Computed values

According to PET-OMAD-S (machine-learned potential), Mo4SOSe3Te3 (space group Pm) (remark: doubtful: it includes the strain energy of another functional's geometry) has an E_mix (ref. Mo4S2Se3Te3 and Mo4O2Se3Te3, both Pm) of 9.411 meV/atom.